Formula & Case & Functional & Remark & Mean Born effective charge of Ti along a [e] & Mean Born effective charge of Ti along b [e] & Mean Born effective charge of Ti along c [e] & Mean Born effective charge of O along a [e] & Mean Born effective charge of O along b [e] & Mean Born effective charge of O along c [e] \\
\hline
anatase-type TiO$_2$ & (101) film, -3% epitaxial strain, C2/m phase, ideal anatase axes & PBEsol on r2SCAN+rVV10 geometries & not checked against measurements & 6.14 & 6.84 & 5.58 & -3.07 & -3.42 & -2.79 \\